Formula & Symmetry & Theory & Remark & Formation energy from the elements [eV/atom] \\
\hline
AlHg$_{2}$KS$_{4}$ & I222 & r2SCAN meta-GGA & - & -0.88 \\
CSiTi$_{2}$ & Pmc2$_{1}$ & vdW-DF3-opt2 & - & -0.53 \\
Ba$_{2}$Cu$_{3}$Se$_{5}$ & Cmmm & optPBE-vdW & - & -0.86 \\
ordered LaRuSi$_{0.75}$Ge$_{0.25}$ & I4mm & r2SCAN meta-GGA & - & -0.82 \\
ordered In$_{0.2}$Ga$_{0.4}$Al$_{0.4}$N & R3m & optB88-vdW & doubtful: it includes the strain energy of another functional's geometry & -0.96 \\
CuKS & Cmcm & DFT (PBEsol) & - & -0.73 \\
Sc4Zn3AgSn4 & Imm2 & DFT-LDA & doubtful: it includes the strain energy of another functional's geometry & -0.49 \\
CdInGaSe2Te2 & C2 & r2SCAN+D3(BJ) & - & -0.59 \\